First-principles data

According to DFT-LDA, Ga6Te4SeS in Cm (remark: doubtful: it includes the strain energy of another functional's geometry) has a mixing energy relative to Ga3Te2Se and Ga3Te2S in the C2/m structure of 0.547 meV per atom.